Computed values

[DFT-r2SCAN] indium gallium oxide (amorphous, 1 In per 5 Ga), Ga atom (with a share of the trapped electrons; neighbours O at 1.88, 1.89 and 1.96 Å; nearest metal Ga at 2.41 Å; 2.7 Å from the defect) at interstitial H (charge -1; as a hydroxyl; nearest metals Ga at 2.3 Å, Ga at 2.5 Å, Ga at 2.6 Å, Ga at 2.7 Å and Ga at 2.7 Å) (remark: not checked against measurements; a learned potential made the glass; metals trap two of the electrons, and in HSE06 such forms are almost never as stable as charge +1; includes a lasting rearrangement of the glass; without the cell's charged background, about 0.2 eV higher per unit of positive charge; with the core hole its sign may differ): initial-state Ga 1s core-level binding energy shift relative to the Ga average in the defect-free film = -0.39 eV, ΔE_B(Ga 1s, initial state) with respect to the same site in the defect-free cell = -0.40 eV
[DFT-r2SCAN] an O vacancy near the interface of Al2O3 on As-terminated In0.5Ga0.5As(001), 5.2 Å into the amorphous Al2O3 from interface 1, the upper As-terminated (001) face of In0.5Ga0.5As against Al2O3, at a site bonded to 3 Al (remark: one site in one model; one charge is only metastable; the glass itself may hold the carrier; the same calculation in HSE06 missed its lab check): (+1/0) charge transition level above the VBM of In0.5Ga0.5As = 0.63 eV
[HSE06 ΔSCF] SiO2/GaN(1-100) interface, Si atom (bonded to 1 H at 1.44 Å and 3 O at 1.58 to 1.63 Å; bonded to the added H; 1.9 Å into the amorphous SiO2 from the interface) at an N vacancy with added 2 H (charge +1; 0.3 Å into the amorphous SiO2 from the interface) in a stack (remark: atoms' shifts narrowly missed their lab check; one small model of the interface; atoms move off their sites; a lower structure may be missing; the frozen core made Si's shifts 12% too large in test molecules): Si 2p chemical shift relative to the same atom in the absence of the defect = 0.43 eV
[DFT-r2SCAN] TiSi2 (Cmcm), free-standing 1.47 nm diameter [100] nanowire, 42 atoms per repeat, as Ti14Si28 (remark: magnetic here, unlike the bulk, perhaps spuriously; functionals differ widely on its moments; its moments gain little, and may vanish with more k-points): density of states at the Fermi level = 0.509 states/(eV atom)
[ωB97M-V//r2SCAN+rVV10] clean InAs(111)B-2×2, reaction SiH4(g) → SiH3* + H* (dissociative adsorption) at two atoms of one trimer (bare As and bare As), 1.92 nm² cell (remark: not checked against measurements; other bonds change too): reaction energy from separated reactants to product = 0.91 eV
[ωB97M-V/C-PCM//B3LYP-D4 with no outer waters] formation of [Cr(C2H8NO)(OH)(H2O)4]³⁺ from [Cr(H2O)6]³⁺ and C2H7NO in water with loss of H2O, ligand, in any protonation state: ethanolamine (remark: the same calculation in ωB97M-V/SMD missed its lab check): log10 of the stability constant at 25 °C = 15.6
[r2SCAN with semicore states] indium gallium oxide (amorphous, 2 In per 1 Ga), In atom (bonded to 5 O at 2.06 to 2.18 Å), quenched sample no. 6, free of defects (remark: such values missed their lab check, which had only other elements; a learned potential made the glass): indium-115 quadrupolar coupling C_Q = -190 MHz
[harmonic transition-state theory on r2SCAN+rVV10//rev-vdW-DF2] loss of one H atom from adsorbed AlH2 to the surface, forming AlH* and H*, on Al-terminated NiAl(100) (remark: the same calculation in rev-vdW-DF2 missed its lab check on barriers): log10 k_fwd (s⁻¹) at 200 °C = 9.1, log10 k_fwd (s⁻¹) at 300 °C = 9.7, log10 k_fwd (s⁻¹) at 400 °C = 10.2, log10 of the reverse reaction rate per site in s⁻¹ at unit coverages and 300 °C = 7.3
[r2SCAN+rVV10//rev-vdW-DF2] reaction Al(CH3CH(CH2)CH3)3* → Al(CH3CH(CH2)CH3)2* + CH3CH(CH2)CH3* on Al-terminated RuAl(100) precovered with 1.2 dmbd per nm², 1.61 nm² cell, dmbd: 2,3-dimethylbutadiene (remark: the same calculation in rev-vdW-DF2 missed its lab check on clean surfaces' barriers; any barrier to entering the layer is left out): TS energy vs. gas-phase reactant = -0.01 eV
[DFT-PBEsol] α-cristobalite SiO2(101) with 4.9 single silanols per nm², band of the wag of CH2 bonded to two C (mixed with the wag of CH2 bonded to C and N; bend of OH bonded to Si; the higher in wavenumber of 2 such; one mode per cell) at the reacting site after the step O-H* + SiMe3(NC4H8) → O-SiMe2(NC4H8)* + CH4, 1.6 nm² cell (remark: not checked against measurements; the product may have lower forms): per-cell infrared absorption intensity for light polarized normal to the surface = 0.2 km/mol
[PBEsol on HSE06 geometries] alpha-aluminum oxide (R-3c), substitutional nitrogen on the oxygen site next to substitutional silicon on the aluminum site, charge -1, spin 1/2, about C1 symmetry, nucleus: Al with 6 O at 1.84 to 1.97 Å, 3.34 Å from the atom with the most spin (remark: this charge is never the stable one): ²⁷Al quadrupolar coupling constant = 2.19 MHz, integrated spin magnetization in the atom's Voronoi volume = 0.007 electrons
[r2SCAN on r2SCAN+rVV10 geometries] unsupported (101) thin film of I41/amd anatase TiO2 with a thickness of 6 metal-atom layers, 2 × 1 lateral supercell, no passivation, Sm_Ti ×2 and V_O ×1 per 39 Å² cell, dopants in the mid-slab layers (remark: not checked against measurements): solution energy (taking up bixbyite Sm2O3 and giving off rutile TiO2) = 0.880 eV per Sm, size of the change in the vacuum-level discontinuity caused by doping = 0.33 eV
[DFT-HSE06] bixbyite indium(III) oxide (Ia-3), substitutional magnesium on the indium site next to substitutional magnesium on the indium site, charge -1, spin 1/2, on the In site with 6 O at a mean 2.18 Å and the In site with 6 O at a mean 2.19 Å, about C1 symmetry, nucleus: O with 1 Mg at 2.10 Å and 3 In at 2.17 to 2.24 Å, 2.62 Å from the atom with the most spin (remark: this charge is never the stable one): ¹⁷O isotropic hyperfine coupling constant = -18.8 MHz, anisotropic ¹⁷O hyperfine coupling constant b (A∥ = a + 2b) = -15.2 MHz, ¹⁷O quadrupole coupling constant = 1.27 MHz, EFG asymmetry (V_xx − V_yy)/V_zz = 0.40, integrated spin magnetization in the atom's Voronoi volume = 0.087 electrons, s-projected spin magnetization within the atom's PAW sphere = 0.003 electrons
[DFT-PBEsol] perovskite BaTiO3 with 1 Na for Ba and 1 Ta for Ti in 8 formula units, one quasi-random cell, stress-free, space group Cm, pseudocubic axes a ≤ b ≤ c (remark: the same calculation in r2SCAN+rVV10 missed its lab check; the cell is polar, so this may be a frozen ferroelectric's response): a-axis soft-mode frequency = 159 cm-1, soft-mode frequency (E ∥ b) = 159 cm-1, soft-mode frequency along the c axis = 159 cm-1, relative weight of the soft mode in the phonon part of the permittivity (E ∥ a) = 0.19, fractional soft-mode contribution to ε_ion along b = 0.19, soft-mode dielectric strength normalised to the sum over all polar phonons (E ∥ c) = 0.11
[r2SCAN+rVV10 on rev-vdW-DF2 geometries] bare Rh(111) surface, ordered monolayer of the phosphonic acid C11H25O4P (R-PO(OH)2 → RPO3H* + ½ H2, R = 11-hydroxyundecyl), surface density 4.02 molecules per nm², 1 in each cell (remark: not checked against measurements): reaction energy per molecule relative to the uncoated surface and gas-phase molecules (negative = favorable) = -2.74 eV, surface work function prior to functionalisation = 5.25 eV
[r2SCAN+rVV10] 0.8 S-for-O substitutions per nm² on initially bare anatase TiO2(001), 1.28 nm^2 surface supercell (remark: the starting surface has a lower form): energy of the highest occupied electronic state in the slab's upper half, with the vacuum level at zero = -6.01 eV, LUMO level of the upper half of the slab relative to vacuum = -4.79 eV